CuPdLaY [F-43m, cubic] | hybrid DFT (HSE06) | energy of formation -0.56 eV per atom
antiperovskite InMn3N [Pm-3m, cubic] | PET-OMat-S (machine-learned potential) | energy of formation -0.20 eV per atom
MoWO4 [Imm2, orthorhombic] | SOGGA | energy of formation -1.55 eV per atom
Ag4Sr2Ba2Sb3As [Cm, monoclinic] | hybrid DFT (HSE06) | energy of formation -0.89 eV per atom
Zn2Sr3O5 [Immm, orthorhombic] | DFT (PBEsol) | energy of formation -2.18 eV per atom
Sn4Al2O11 [P-1, triclinic] | r2SCAN+D3(BJ) | energy of formation -2.21 eV per atom
SnAl2ZnAs4 [I-42m, tetragonal] | vdW-DF3-opt1 | energy of formation -0.36 eV per atom
LaCoNiP2 [I-4m2] | DFT (LDA) (remark: doubtful: it includes the strain energy of another functional's geometry) | energy of formation -1.05 eV per atom
Cd2Zn4S5Se [R3m] | PET-OMAD-S (machine-learned potential) | energy of formation -0.72 eV per atom
Al2NiRh [Cmmm, orthorhombic] | DFT (LDA) (remark: doubtful: it includes the strain energy of another functional's geometry) | energy of formation -0.84 eV per atom
GaHg2LiTe4 [I-42m, tetragonal] | DFT (r2SCAN) | energy of formation -0.47 eV per atom
AuRb2H5 [I4mm, tetragonal] | hybrid DFT (HSE06) | energy of formation -0.16 eV per atom
ScHBrI [R3m, rhombohedral] | rev-vdW-DF2 | energy of formation -1.40 eV per atom
WMo3Ti2C3 [P3m1, trigonal] | SOGGA | energy of formation -0.41 eV per atom
Cu5Zr [P6/mmm, hexagonal] | DFT (PBEsol) | energy of formation -0.06 eV per atom
Mo5Ta3 [P4/mmm, tetragonal] | hybrid DFT (HSE06) | energy of formation -0.21 eV per atom
Hg3ZnTe4 [R3m] | SevenNet-0 (machine-learned potential) | energy of formation -0.25 eV per atom
BiLaNa2Se4 [P2/m, monoclinic] | DFT (PBEsol) | energy of formation -1.22 eV per atom
sodium metaborate [I-42d, tetragonal] | RPA@r2SCAN | energy of formation -2.42 eV per atom [experiment: NaBO2 (trigonal, R-3c): formation enthalpy = -976 kJ/mol (298 K)]
HfMoSn [I4/mmm] | BLYP | energy of formation -0.07 eV per atom
Mn3AuN [P-4m2] | hybrid DFT (HSE06) | energy of formation -0.42 eV per atom
In4Sb3P [Cm, monoclinic] | PET-MAD-S 1.6 (machine-learned potential) | energy of formation -0.22 eV per atom
Al2GaN2Sb [P21, monoclinic] | DFT (LDA) | energy of formation -0.68 eV per atom
HfNiP [P-6m2] | rSCAN | energy of formation -1.18 eV per atom